Computed values

Q: What does hybrid DFT (HSE06) give for Fe at the Co position in intermetallic W2IrCo (P4/mmm, tetragonal) (1 in 8)?
A: The energy of substitution is 0.96 eV.